## α-cristobalite SiO2(101) with 4.9 single silanols per nm², band of the bend of OH bonded to Hf and Zr (the highest in wavenumber of 3 such; one mode per cell) at the reacting site after the step Zr-O-H* + HfCl4 → Zr-O-HfCl3* + HCl (earlier: ZrCl4 binds at O-H and loses Cl as HCl, then H2O replaces the grafted group's Cl with OH, releasing HCl (three times)), 1.6 nm² cell
rev-vdW-DF2 results
remark: not checked against measurements; the product may have lower forms
IR intensity per cell from the dynamic dipole normal to the surface: 31 km/mol